First-principles data

According to ωB97M(2)//PBE0-D3(BJ), the gas-phase reaction TaCl3(OH)2 → TaCl2(OH)2 + Cl has a bond strength as the dissociation enthalpy at T = 298 K of 393.7 kJ/mol.
At the r²SCAN-D4//PBE0-D3(BJ) level, the gas-phase reaction ScCl3(NH2Me) → ScCl3 + MeNH2 (remark: not checked against measurements) shows a bond strength as the dissociation enthalpy at T = 298 K of 165.3 kJ/mol.
According to PBE0-D3(BJ), the gas-phase reaction Si(OMe)3(dmp) → Si(OMe)3 + dmp (dmp: 3-dimethylaminopropyl) (remark: not checked against measurements) has a bond strength as the dissociation enthalpy at T = 298 K of 376.3 kJ/mol and a ΔS(298 K, 1 bar) for the reaction of 223 J/(mol K).
At the PBE0-D3(BJ) level, the gas-phase reaction Hf(NHtBu)(OMe)3 → Hf(OMe)3 + NHtBu (remark: not checked against measurements) shows a bond strength as the dissociation enthalpy at T = 298 K of 392.1 kJ/mol and a ΔS(298 K, 1 bar) for the reaction of 219 J/(mol K).